hybrid DFT (HSE06) run on wurtzite GaN, Ca_Ga–S_N center, charge-state-specific ground-state geometry (remark: not checked against measurements) finished: lowest eigenvalue of the elastic dipole tensor in charge state +1, with the Fermi level at the VBM (positive for lattice expansion) = 21.1 eV, intermediate principal value of the force dipole tensor (elastic dipole, positive for dilation of the crystal) in the +1 charge state, E_F at the valence band top = 31.8 eV, P_max(q = +1, E_F = E_VBM), largest eigenvalue of the elastic dipole tensor (positive = expansion) = 32.2 eV
DFT (r2SCAN) run on α-Al2O3 [R-3c], Ca on Al's site next to Hf on Al's site, in its lowest form at each charge (remark: the supercell may bias an open shell's anisotropy; not checked against measurements) finished: lowest eigenvalue of the elastic dipole tensor in charge state -1, with the Fermi level at the VBM (positive for lattice expansion) = 21.9 eV, intermediate principal value of the force dipole tensor (elastic dipole, positive for dilation of the crystal) in the -1 charge state, E_F at the valence band top = 48.0 eV, P_max(q = -1, E_F = E_VBM), largest eigenvalue of the elastic dipole tensor (positive = expansion) = 48.0 eV
DD-r2SCAN run on monoclinic HfO2 [P21/c], Mg on Hf's site next to Sc on Hf's site, in its lowest form at each charge (remark: not checked against measurements) finished: lowest eigenvalue of the elastic dipole tensor in charge state -1, with the Fermi level at the VBM (positive for lattice expansion) = -7.1 eV, intermediate principal value of the force dipole tensor (elastic dipole, positive for dilation of the crystal) in the -1 charge state, E_F at the valence band top = -0.9 eV, P_max(q = -1, E_F = E_VBM), largest eigenvalue of the elastic dipole tensor (positive = expansion) = 7.3 eV
DFT (r2SCAN) run on α-quartz GeO₂ [P3₁21, No. 152], Fᵢ defect, at the lowest point of the migration energy curve (remark: a rival form or path lies close; not checked against measurements) finished: lowest eigenvalue of the elastic dipole tensor in charge state +1, with the Fermi level at the VBM (positive for lattice expansion) = 0.7 eV, intermediate principal value of the force dipole tensor (elastic dipole, positive for dilation of the crystal) in the +1 charge state, E_F at the valence band top = 1.8 eV, P_max(q = +1, E_F = E_VBM), largest eigenvalue of the elastic dipole tensor (positive = expansion) = 3.1 eV
DD-r2SCAN run on wurtzite AlN, Be_Al–Hf_Al center, charge-state-specific ground-state geometry (remark: not checked against measurements) finished: P_min (q = 0), lowest principal value of the elastic dipole tensor P_ij (P > 0 for expansion) = -0.8 eV, intermediate eigenvalue of the elastic dipole tensor in charge state 0 (positive for lattice expansion) = 7.2 eV, largest principal value of the elastic dipole tensor in charge state 0 (positive for lattice expansion) = 7.7 eV
DD-r2SCAN run on c-Si, Pt_Si–Hᵢ center, charge-state-specific ground-state geometry (remark: the spin is unsure) finished: lowest eigenvalue of the elastic dipole tensor in charge state -1, with the Fermi level at the VBM (positive for lattice expansion) = -8.6 eV, intermediate principal value of the force dipole tensor (elastic dipole, positive for dilation of the crystal) in the -1 charge state, E_F at the valence band top = 1.3 eV, P_max(q = -1, E_F = E_VBM), largest eigenvalue of the elastic dipole tensor (positive = expansion) = 8.5 eV
DD-r2SCAN run on 4H-SiC [P63mc], Cl on C's site next to a vacancy of Si, in its lowest form at each charge (remark: the spin is unsure; not checked against measurements) finished: lowest eigenvalue of the elastic dipole tensor in charge state +1, with the Fermi level at the VBM (positive for lattice expansion) = 8.6 eV, intermediate principal value of the force dipole tensor (elastic dipole, positive for dilation of the crystal) in the +1 charge state, E_F at the valence band top = 11.0 eV, P_max(q = +1, E_F = E_VBM), largest eigenvalue of the elastic dipole tensor (positive = expansion) = 13.9 eV
DFT (PBEsol) run on C-type Y₂O₃, N_O–V_O center, at the lowest point of the migration energy curve (remark: a rival form or path lies close; not checked against measurements) finished: lowest eigenvalue of the elastic dipole tensor in charge state -1, with the Fermi level at the VBM (positive for lattice expansion) = 2.8 eV, intermediate principal value of the force dipole tensor (elastic dipole, positive for dilation of the crystal) in the -1 charge state, E_F at the valence band top = 4.2 eV, P_max(q = -1, E_F = E_VBM), largest eigenvalue of the elastic dipole tensor (positive = expansion) = 6.8 eV
DFT (r2SCAN) run on wurtzite ZnO [P6₃mc, No. 186], In_Zn–V_O center, charge-state-specific ground-state geometry (remark: not checked against measurements) finished: lowest eigenvalue of the elastic dipole tensor in charge state +1, with the Fermi level at the VBM (positive for lattice expansion) = 2.0 eV, intermediate principal value of the force dipole tensor (elastic dipole, positive for dilation of the crystal) in the +1 charge state, E_F at the valence band top = 2.8 eV, P_max(q = +1, E_F = E_VBM), largest eigenvalue of the elastic dipole tensor (positive = expansion) = 3.0 eV